Calculated properties

r2SCAN run on trigonal Ba3As2 (space group P-3m1) finished: lowest Γ-point phonon frequency excluding acoustic modes (imaginary reported as negative) = 67.03 cm^-1